Simulation summary

HSE06 run on orthorhombic Cd2Mg2Se5Zn [Imm2, no. 44] finished: computed energy band gap = 2.27 eV